With BEEF-vdW on rev-vdW-DF2 geometries, we obtain for an ordered monolayer of the alcohol C12H26O (R-OH → RO* + ½ H2, R = dodecyl) on bare (111)-oriented iridium surface (remark: this kind of calculation missed its lab check) a grafting density giving the lowest per-molecule energy (of 3.93, 4.49 and 5.24) of 5.24 molecules/nm².
With ωB97M-V/C-PCM//B3LYP-D4, we obtain for NH₂O⁻-induced rupture of the Si–H bond of SiF₃-H in aqueous media (3 further explicit waters, etchant at 1 mol/L, associative path) (remark: this method missed its lab check) a ΔG‡ at 25 °C (maximum rise in G from the reactants or any prior on- or off-path minimum) of 57.5 kJ mol⁻¹ and a log10 of the per-bond transition state theory rate in s⁻¹ at 25 °C in 1 M etchant of 2.7.
Calculations on Se_O in beta-gallium sesquioxide [C2/m, No. 12] (threefold (two octahedral Ga neighbors) O site, charge +2, Se relaxed off the site, no free-carrier scattering, 1e20 defects/cm³, averaged over directions) with r2SCAN + T-matrix and Boltzmann transport (remark: this method missed its lab check on dopants that give free carriers; the defect's scattering is probably a little low) yield a κL at 200 K of 19.1 W/mK, a κL at 400 K of 10.3 W/mK and a κL at 600 K of 7.22 W/mK.
With BEEF-vdW on rev-vdW-DF2 geometries, we obtain for an ordered monolayer of the carboxylic acid C9H18O2 (R-COOH → RCOO* + H*, R = octyl, H* on a surface anion) on bare hexagonal La₂O₃(0001) (3.74 molecules per nm², 2 per cell) (remark: not checked against measurements; includes a rearrangement of the surface) a ΔE_rxn per molecule (vs uncoated surface + gas, negative if favourable) of -2.00 eV.
With DD-PBE0, we obtain for a single F-for-O substitution in an amorphous oxide with cation composition In:Ga:Zn = 3:1:2 (mean over sites) (remark: a learned potential made the glass; not checked against measurements; a lower hop is often missed; one hop doesn't show how mobile it is; the sites that gave a value needn't be typical) a lowest single-hop migration barrier of F, charge +1 of 1.17 eV.
With r2SCAN+rVV10, we obtain for oxygen-substituted layered hexagonal AlN, held flat, with O on 6.25% of anion sites and charge-compensating vacancies on 2.08% of cation sites (clamped to the wurtzite phase's (0001) plane at -1% biaxial strain, Al47N45O3 cell) (remark: not checked against measurements) a relative energy with respect to the wurtzite film of 482.8 meV per formula unit.
With harmonic transition-state theory on r2SCAN+rVV10//rev-vdW-DF2, we obtain for the reaction Ru(dmbd)(CO)3* + O* → Ru(dmbd)(CO)2* + CO2* on Ru(10-15) (dmbd: 2,3-dimethylbutadiene) (remark: the same calculation in rev-vdW-DF2 missed its lab check on barriers; the barrier may be far too high, as the path may not begin at the reactant's lowest pose; only an estimate, as no saddle converged) a log10 of the forward rate constant in s⁻¹ at 200 °C, per site at unit coverages of -2.7, a log10 of the forward rate constant in s⁻¹ at 300 °C, per site at unit coverages of 0.1 and a log10 of the forward rate constant in s⁻¹ at 400 °C, per site at unit coverages of 2.1.
With LC-ωPBE-D3(BJ)/SMD//B3LYP-D4, we obtain for Si–Sn bond cleavage in SiH₂(OH)-SnH₃ (a cluster model of SiGeSn) by HF₂⁻ in aqueous solution (3 further explicit waters, etchant at 1 mol/L, associative path) (remark: this method missed its lab check; no saddle was found, so a constrained structure stands in for it) a ΔG of TS1 for Si-F bond formation at 25 °C with respect to the separate reactants of 50.8 kJ mol⁻¹.
Calculations on the reaction N-H* + P(NMe2)3 → N-P(NMe2)2* + HNMe2 (first ligand exchange) on β-Si3N4(0001) with 6.0 NH2 and 6.0 NH per nm² (1.50 nm² cell) with r2SCAN+rVV10 yield a post-reaction bond distance R(P-N) of the newly formed bond of 1.68 Å.
With r2SCAN meta-GGA, we obtain for the Ti_In-N_O complex in bixbyite diindium trioxide (charge 0, C1 symmetry, local vibrational mode: the highest of 3, mainly a stretch of Ti-N) (remark: its lab check passed, but had no case like this; the structure may be metastable in r2SCAN) a harmonic frequency of 769 cm^-1, a harmonic LVM frequency (defect nitrogen as ¹⁵N instead of ¹⁴N) of 749 cm^-1 and a harmonic ν̃ (⁴⁶Ti in place of ⁴⁸Ti at one Ti 1.85 Å from the defect's N) of 770 cm^-1.
Calculations on the 10 non-hydroxyl O atoms (those within 4 Å of the defect) at interstitial H (charge -1; as a hydroxyl; nearest metals Zn at 2.4 Å, Ga at 2.6 Å, Zn at 2.6 Å, Ga at 2.6 Å and Zn at 3.0 Å) in amorphous gallium zinc oxide with an atomic Ga:Zn ratio of 1:2 with r2SCAN meta-GGA (remark: not checked against measurements; a learned potential made the glass; metals trap two of the electrons, and in HSE06 such forms are almost never as stable as charge +1; without the cell's charged background, about 0.2 eV higher per unit of positive charge) yield an initial-state ⟨EB(defect) − EB(no defect)⟩ for the O 1s level of the same atoms of -0.12 eV.
Calculations on Ru on Al's site in wurtzite AlN [P63mc] (charge 0, spin 1/2, about C1 symmetry) with HSE06 hybrid DFT yield a total aluminum spin population of 0.07 electrons, a total nitrogen spin population of 0.23 electrons and a total ruthenium spin population of 0.70 electrons.
Calculations on the O atom (of those within 4 Å) whose 1s level changes most at an O vacancy (charge 0) in amorphous indium gallium oxide with an atomic In:Ga ratio of 1:5 with r2SCAN with a full core hole (remark: such values missed their lab check; a learned potential made the glass; some sites include a lasting rearrangement of the glass) yield an O K-edge absorption onset averaged over the 11 sites bonded to 1 In and 2 Ga (0.25 Mb threshold, 1 eV broadening, calibrated to the measured ZnO peak) of 532.06 eV, an E_centroid (O K-edge XAS, 528–548 eV, 1 eV broadening, calibrated to expt. ZnO peak, avg. of 32 sites) of 538.76 eV, a center of gravity of the O K-edge absorption spectrum between 528 and 548 eV (broadened by 1 eV, calibrated against the measured peak of ZnO, lowest of 32 sites) of 538.15 eV, a centre of gravity of the oxygen K-edge X-ray absorption from 528 to 548 eV, with 1 eV broadening and the energy scale set by the measured ZnO peak, largest of 32 site values of 539.25 eV, a 1σ scatter in the centre of gravity of the oxygen K-edge absorption among 32 sites of 0.25 eV and a normalized first moment of the O K-edge absorption spectrum over 528–548 eV (1 eV broadening, calibrated to the measured ZnO peak, 4-site average for O bound to 2 Ga) of 538.74 eV.
With rev-vdW-DF2, we obtain for an ordered monolayer of the phosphonic acid C2H7O3P (R-PO(OH)2 → RPO3H* + H*, R = ethyl, H* on a surface anion) on bare GaN(10-10) (4.06 molecules per nm², 2 per cell) (remark: not checked against measurements; protons moved, so the layer isn't quite the equation's product) a ΔE_rxn per molecule (vs uncoated surface + gas, negative if favourable) of -4.41 eV and an areal reaction energy ΔE/A (uncoated surface and gas as reference, ΔE < 0 favorable) of -17.9 eV/nm².
Calculations on the nearest metal to an H on metal at an O vacancy holding one H (charge -1; with two electrons trapped on metals) in a-InGaZnO₄ cooled at a rate of 270 × 10¹² K/s with LAK ΔSCF on r2SCAN geometries (remark: not checked against measurements; a learned potential made the glass; most sites may ionize in a larger cell; most sites include a lasting rearrangement of the glass; most sites are probably less stable than at charge +1) yield an intersite spread in the chemical shift of the Zn 2p photoelectron binding energy (1σ, restricted to the 9 sites where that atom is Zn) of 0.20 eV.
Calculations on the reaction SnH4(g) → SnH3* + H* (dissociative adsorption) at the two atoms of one dimer (bare Ge and bare Ge) on otherwise Cl-terminated Ge(001)-(2×1) (2.56 nm² cell) with HSE06-D3(BJ)//r2SCAN+rVV10 with a ωB97M-V cluster correction (remark: not checked against measurements) yield a precursor-state adsorption energy before reaction (negative = bound) of -0.95 eV and an E(product) − E(separated reactants) of -2.23 eV.